Calculations on rock-salt NaBr [Fm-3m] (-1.2% biaxial strain in the (001) plane) with PET-OMat-S+D3(BJ) (machine-learned potential) yield a frequency of the lowest Γ-point optical mode (negative values denote imaginary frequencies) of 139.5 cm^-1.
With PBE, we obtain for GePb₂O₆ [C222, #21] (remark: doubtful) a directional harmonic mean hole mass ⟨1/mh*⟩⁻¹ of 5.370 m₀.
Calculations on CrMoN₂ [R-3m, #166] (on the lattice of CrNbN2) with LAK yield a magnetization M of 0.7 Bohr magnetons per atom.
Calculations on Pt₃Au [Pm-3m, #221] with PBEsol yield a ρ of 21.03 g cm⁻³, a mean nearest-neighbour distance of 2.795 Å, a cell length a of 3.953 Å and a ⟨d⟩ from the Pt site to its 12 NNs of 2.795 Å.
Calculations on NiCu [Pmmn, #59] with PBE yield a largest single-site spin moment (m_max) of 0.266 μB.
With PET-MAD-S 1.6 (machine-learned potential), we obtain for Y₂Sc₄InN₇ [R3m, #160] a compression modulus of 175 GPa.
Calculations on Sr₂ZrRuO₆ [I4/m, #87] with MACE-MPA-0 (machine-learned potential) yield a volume per atom of 13 Å³ per atom.
With r²SCAN, we obtain for Hf₇CN₆ [R-3m, #166] (+2% biaxial strain in the (0001) plane, other dimensions held) a mean nearest-neighbour distance of 2.285 Å, a minimum first-shell distance around Hf of 2.280 Å and a maximum first-shell Hf–neighbour separation r_max of 2.345 Å.